DFT results

Formula & Theory & Remark & Thermodynamic threshold (T = 0 K) [eV] \\
\hline
gas-phase dissociative electron attachment e⁻ + Nb(NtBu)Cl2 → Nb(NtBu)Cl⁻ + Cl & PBE0-D3(BJ)//ωB97X-D3(BJ) & not checked against measurements; a ground state's spin is unsure & 3.46 \\